Computed values

## MnTiV2O6 (P1)
r2SCAN+U and HSE06 results
remark: signs depend on the cell's orientation
d11 coefficient: 2.2 pC/N
d12 coefficient: -2.9 pC/N
d13 coefficient: 0.4 pC/N
d14 coefficient: 1.6 pC/N
d15 coefficient: -14.4 pC/N
d16 coefficient: -4.6 pC/N